hexagonal AlN (P-6m2, no. 187)
functional: r2SCAN+rVV10
bulk modulus: 110 GPa
experiment: AlN (wurtzite, P63mc): bulk modulus 211 GPa

scheelite-type YVO4 (I41/a), (001) surface, 8.5 Å film
functional: revPBE
electron affinity: 4.35 eV

CrSiTe3 (R-3), sheet, 1 layer
functional: LDA
ionization potential: 5.33 eV

tetragonal ordered AlP0.4As0.6 (100) (I-4m2, no. 119), 4.0 Å film
functional: LDA
ionization potential: 5.86 eV